Relaxed structures from a DFT study of SiH3CH3 adsorbed on Si-terminated NiSi2(111) precovered with 5.2 CH2CHCH2 per nm²

They can include metastable forms and reference structures, such as a clean host or a free molecule. Learned potentials proposed many of the starting structures, and made any amorphous part.

A slab (C19H36Ni36Si73), relaxed in rev-vdW-DF2 with the first 54 atoms held:
164
Lattice="11.5344 0 0 -5.7672 9.9891 0 0 0 30" pbc="T T F"
Si 0 2.22 6
Si 3.845 2.22 6
Si 7.69 2.22 6
Si -1.922 5.55 6
Si 1.922 5.55 6
Si 5.767 5.55 6
Si -3.845 8.879 6
Si 0 8.879 6
Si 3.845 8.879 6
Ni 1.922 1.11 6.785
Ni 5.767 1.11 6.785
Ni 9.612 1.11 6.785
Ni 0 4.44 6.785
Ni 3.845 4.44 6.785
Ni 7.69 4.44 6.785
Ni -1.922 7.769 6.785
Ni 1.922 7.769 6.785
Ni 5.767 7.769 6.785
Si 0 0 7.57
Si 3.845 0 7.57
Si 7.69 0 7.57
Si -1.922 3.33 7.57
Si 1.922 3.33 7.57
Si 5.767 3.33 7.57
Si -3.845 6.659 7.57
Si 0 6.659 7.57
Si 3.845 6.659 7.57
Si 1.922 1.11 9.139
Si 5.767 1.11 9.139
Si 9.612 1.11 9.139
Si 0 4.44 9.139
Si 3.845 4.44 9.139
Si 7.69 4.44 9.139
Si -1.922 7.769 9.139
Si 1.922 7.769 9.139
Si 5.767 7.769 9.139
Ni 0 0 9.924
Ni 3.845 0 9.924
Ni 7.69 0 9.924
Ni -1.922 3.33 9.924
Ni 1.922 3.33 9.924
Ni 5.767 3.33 9.924
Ni -3.845 6.659 9.924
Ni 0 6.659 9.924
Ni 3.845 6.659 9.924
Si 0 2.22 10.709
Si 3.845 2.22 10.709
Si 7.69 2.22 10.709
Si -1.922 5.55 10.709
Si 1.922 5.55 10.709
Si 5.767 5.55 10.709
Si -3.845 8.879 10.709
Si 0 8.879 10.709
Si 3.845 8.879 10.709
Si 7.722 0.005 12.295
Si -1.898 3.337 12.294
Si 1.958 3.308 12.274
Si 5.798 3.331 12.298
Si -3.837 6.656 12.324
Si 0.011 6.663 12.281
Si 3.896 6.655 12.286
Si -5.707 9.966 12.303
Si -1.908 9.961 12.302
Ni 0.038 2.203 13.011
Ni 3.873 2.191 13.012
Ni 1.951 5.541 12.981
Ni -1.901 5.562 13.025
Ni 0.026 8.878 13.023
Ni 3.903 8.865 13.034
Ni 7.719 2.234 13.052
Ni 5.777 5.546 13.103
Ni -3.814 8.858 13.115
Si 9.649 1.096 13.749
Si 1.956 7.751 13.711
Si 5.788 1.106 13.807
Si 0.028 4.442 13.752
Si 3.849 4.401 13.77
Si 1.969 1.107 13.859
Si 7.73 4.459 13.854
Si -1.879 7.759 13.877
Si 5.8 7.767 13.953
Si 0.065 2.224 15.397
Si 2.032 5.53 15.36
Si 3.937 2.228 15.505
Si 7.741 2.224 15.506
Si -1.833 5.553 15.513
Si 0.076 8.854 15.481
Si 3.95 8.914 15.505
Si 5.911 5.644 15.639
Si -3.74 8.932 15.625
Ni 2.025 7.809 15.913
Ni 5.846 1.063 16.046
Ni 9.681 1.147 15.979
Ni 0.106 4.436 15.985
Ni 4.048 4.459 15.988
Ni 1.998 1.222 16.124
Ni 7.796 4.449 16.114
Ni -1.798 7.746 16.144
Ni 5.839 7.852 16.253
Si 2.01 9.962 16.846
Si -1.801 3.332 16.881
Si 5.889 3.297 16.928
Si 0.234 6.599 16.904
Si 3.942 0.021 16.979
Si 0.057 0.154 16.997
Si 3.634 6.537 17.008
Si -3.723 6.69 17.052
Si 1.348 3.153 17.503
H 3.578 3.889 18.364
C 2.558 4.231 18.581
C 2.535 5.781 18.553
C 1.108 6.38 18.623
C -1.292 3.135 18.721
C 7.933 0.021 18.766
C -0.005 0.886 18.787
C 0.073 2.423 18.82
C 5.762 2.903 18.825
H 3.932 8.655 18.839
H 4.798 2.371 18.895
H -3.159 9.364 18.865
C -2.237 9.974 18.872
H 8.301 1.048 18.952
H 6.539 2.148 19.008
C -3.64 6.595 18.983
H -1.22 4.163 19.122
H 1.146 7.371 19.101
H 3.233 0.999 19.191
H 7.882 5.51 19.183
H 1.16 9.959 19.212
H 0.863 0.456 19.311
H 10.641 0.526 19.327
H 9.463 2.624 19.316
H 0.473 5.734 19.258
H -2.656 6.973 19.302
H 5.772 7.03 19.384
C 3.088 9.032 19.43
H 3.073 6.127 19.456
H 2.348 3.9 19.62
H -0.905 8.369 19.577
C 6.789 7.26 19.729
H 0.516 2.696 19.799
H 5.148 4.813 19.763
C -1.262 9.378 19.82
C 5.846 3.972 19.854
C 2.958 8.608 20.692
C -4.588 8.098 20.762
C 6.704 3.958 20.881
H -1.352 5.79 20.944
C -0.826 9.969 20.94
H 7.416 3.138 21.014
H 3.672 7.909 21.134
H -3.597 8.364 21.14
H 4.617 0.986 21.221
H 6.087 8.549 21.261
H 2.14 8.949 21.332
H 6.735 4.768 21.611
H 1.617 5.999 21.644
H -0.134 9.466 21.617
H 1.189 4.276 21.772
C 1.053 5.264 22.237
Si -0.768 5.721 22.316
H -0.949 7.053 22.966
H -1.537 4.703 23.094
H 1.493 5.226 23.244
